Simulation summary

BiAlCa2O6 (#87) by DFT-HSE06 → theoretical smallest direct gap 3.126 eV
Zr2N2O (#139), +0.8% equibiaxial strain in (001) by DFT-HSE06 → theoretical smallest direct gap 2.947 eV
HgHfF6 (Fm-3m) by DFT-r2SCAN → theoretical smallest direct gap 5.033 eV
ordered Sc0.5In0.25Al0.25N (#160) by DFT-HSE06 → theoretical smallest direct gap 2.786 eV
ordered Si0.5Sn0.25Ge0.25 (#9), +2% [001] uniaxial strain, lateral dimensions fixed by DFT (LDA) → theoretical smallest direct gap 0.541 eV
C40 CrSi2 by evGW@r²SCAN → theoretical smallest direct gap 0.839 eV [experiment: smallest direct gap = 0.67 eV (optical absorption)]
GaTlCl2F4 (#12) by DFT-HSE06 → theoretical smallest direct gap 2.742 eV
half-Heusler ScPtSb (F-43m), -3% biaxial strain in the (110) plane, other dimensions held by DFT-PBEsol → theoretical smallest direct gap 1.276 eV
PtS2 (#186), (0001) biaxial strain, ε∥ = +1.6%, ε⊥ = 0 by v2-sregTM → theoretical smallest direct gap 1.153 eV
B4P3Sb (#38), +0.75% uniaxial strain parallel to [001] by TASK → theoretical smallest direct gap 0.812 eV
Cd2Zn2S3Se (Pmm2) by DFT-HSE06 → theoretical smallest direct gap 2.225 eV
Cd3HgZn2Se6 (P3m1) by DFT-r2SCAN → theoretical smallest direct gap 0.672 eV
CdCsSbCl6 (#149) by DFT-HSE06 → theoretical smallest direct gap 4.413 eV
BeO2 (#205) by DFT (LDA) → theoretical smallest direct gap 4.273 eV
Cs4Au2PBi (#38) by rMS-RPBEl → theoretical smallest direct gap 1.090 eV
ordered NaBr0.25Cl0.75 (#38), same cell size and shape as Ag4BrCl3 by PBEsol+D3(BJ)+SOC → theoretical smallest direct gap 4.510 eV